La6ZnSn2 (space group P-62m) / r²SCAN / formation energy: -0.57 eV per atom
YPdSb₂ (space group P4/nmm) / r²SCAN / formation energy: -0.87 eV per atom
Sr2PdAgN (space group P4/mmm) / r²SCAN / formation energy: -0.46 eV per atom
Cs₂Pb₂NpS₆ (space group C2/m) / r2SCAN+rVV10 / formation energy: -1.15 eV per atom
KNpPuCl₆ (space group P-31c) / r2SCAN+rVV10 / formation energy: -2.35 eV per atom
Os₂Ge₃ (space group Pbcn) / r²SCAN / formation energy: -0.06 eV per atom
Dy3Ni6Si2 (space group Im-3m) / r²SCAN / formation energy: -0.67 eV per atom
C₃₄H₂₆ (space group P-1) / r2SCAN+rVV10 / formation energy: 0.03 eV per atom
Y₃RhCu₂ (space group P-3m1) / r²SCAN / formation energy: -0.45 eV per atom
NaTlCdCl₆ (space group P-31c) / r2SCAN+rVV10 / formation energy: -1.38 eV per atom
Y5Co2Pt (space group I4/mcm) / r²SCAN / formation energy: -0.40 eV per atom
SrAu₆Al₃ (space group P1) / r²SCAN / formation energy: -0.46 eV per atom
Ag6InBr12 (space group R-3) / r2SCAN+rVV10 / formation energy: -0.46 eV per atom
CaBi₂O(BO₃)₂ (space group Pnma) / r2SCAN+rVV10 / formation energy: -2.31 eV per atom
BaAt2·2H2O (space group C2/c) / r²SCAN / formation energy: -1.33 eV per atom
Zr₃Pd₂Zn₉ (space group Immm) / r²SCAN / formation energy: -0.39 eV per atom
Cs₃Tb₃PuS₈ (space group R-3m) / r2SCAN+rVV10 / formation energy: -2.10 eV per atom
Rb₂Cu₃PuF₁₂ (space group P-1) / r2SCAN+U / formation energy: -2.67 eV per atom
UReB₃ (space group P6₃/mmc) / r²SCAN / formation energy: -0.58 eV per atom
Ti₆Pt₅Cu (space group C2/m) / r²SCAN / formation energy: -0.84 eV per atom
Cs₅AsS₄Cl₂ (space group Amm2) / r2SCAN+rVV10 / formation energy: -1.44 eV per atom
Y₅Ag₂ (space group C2/c) / r²SCAN / formation energy: -0.14 eV per atom
Hf₂Pt₂Sn (space group P4/mbm) / r²SCAN / formation energy: -0.98 eV per atom
TlCo₃O₆ (space group C2/m) / r2SCAN+U / formation energy: -1.09 eV per atom
Na₃Y₂USe₆ (space group C2/m) / r2SCAN+rVV10 / formation energy: -1.84 eV per atom
Ag₂Au₃Sn (space group Cmmm) / r²SCAN / formation energy: -0.04 eV per atom
ZrTi2Ni3PdAs4 (space group Pm) / r²SCAN / formation energy: -0.78 eV per atom
CsMo₂O₂(PO₄)(P₂O₇) (space group P2/c) / r2SCAN+U / formation energy: -2.35 eV per atom
Er₄Os₇Ge₆ (space group Im-3m) / r²SCAN / formation energy: -0.49 eV per atom
NaSr₂ReN₄ (space group P2₁/m) / r²SCAN / formation energy: -0.93 eV per atom
CuMgSi₄O₁₀ (space group P4/ncc) / r2SCAN+U / formation energy: -2.79 eV per atom
Ra₂PbHfO₆ (space group Fm-3m) / r²SCAN / formation energy: -2.72 eV per atom